Simulation summary

At the r²SCAN level, Sn impurity at the Σ7 (321)[1̄11] symmetric tilt grain boundary of face-centered cubic Rh (Rh substitutional site, 3.4 Å off the boundary plane, 1 solute/0.81 nm²) (remark: this method missed its lab check) shows a segregation energy from a substitutional site in bulk Rh (negative if bound) of -0.09 eV.